Crystal  Case  Functional  Remark  Result
bare, unpassivated amorphous Al2O3  surface Al atom (bonded to 3 O, and to Cl of the adsorbate; 0.2 Å below the adsorbate-free surface's top heavy atom) beside reacted TiCl4 (split into Cl3Ti (on Al and O) and Cl (on Al)), coverage 0.90 per nm²  r2SCAN on r2SCAN+rVV10 geometries  one small patch, and a learned potential made the glass; other products may be lower  ground-state QTAIM charge of Al 2.46 e; QTAIM charge of Al in the presence of the core hole, including the hole's charge 2.87 e
2H-aluminum nitride  C_N center, charge -1  DFT (r2SCAN)  -  mean Bader charge per atom for 4 Al atoms lying 1.9 Å from the defect center 2.37 e; QTAIM charge of a single Al atom 3.0 Å away from the defect centre 2.40 e; mean Bader charge per atom for 10 N atoms lying 3.1 Å from the defect center -2.40 e